{"compound": "isolated neutral He–Pd diatomic system", "system": "spin treatment: unrestricted, state: lowest found", "method": "scalar-relativistic r²SCAN", "expectation value of S² at a separation of 0.7 Å": 0.00, "expectation value of S² at a separation of 0.8 Å": 0.00, "expectation value of S² at a separation of 0.9 Å": 0.00, "expectation value of S² at a separation of 1 Å": 0.00, "expectation value of S² at a separation of 1.1 Å": 0.00, "expectation value of S² at a separation of 1.2 Å": 0.00}
{"compound": "Pd3Tl2Se2", "space_group": "R-3m", "system": "r2SCAN-relaxed structure", "method": "LAK", "G/A (ballistic) across (0001) [×10¹⁵ S/m²]": 0.307, "G/A (ballistic) across (10-10) [×10¹⁵ S/m²]": 0.322, "G/A (ballistic) across (11-20) [×10¹⁵ S/m²]": 0.325, "G/A (ballistic) across (10-11) [×10¹⁵ S/m²]": 0.306}
{"compound": "unsupported ultrathin film of alpha-phase Ga2O3 (corundum, R-3c) consisting of 6 cation layers parallel to (11-20)", "system": "indexed with a = 5.0 Å, b = 5.0 Å, c = 13.4 Å, no adsorbates", "method": "one-shot HSE06 on r²SCAN+rVV10 orbitals and geometries", "remark": "not checked against measurements", "surface energy σ (mean of both faces) [J m-2]": 1.42, "energy relative to the bulk β (C2/m) phase [meV per cation]": 358.7, "energy of the crystal that it was cut from relative to the bulk β (C2/m) phase [meV per cation]": 72.4}
{"compound": "isolated neutral Nb–Mo diatomic system", "system": "state: lowest found, ratio: interaction energy / unscreened nuclear repulsion energy", "method": "scalar-relativistic r²SCAN", "remark": "not checked against measurements", "screening function φ(0.3 Å)": 0.125, "screening function φ(0.35 Å)": 0.0990, "screening function φ(0.4 Å)": 0.0805, "screening function φ(0.45 Å)": 0.0636, "screening function φ(0.5 Å)": 0.0507, "screening function φ(0.6 Å)": 0.0340}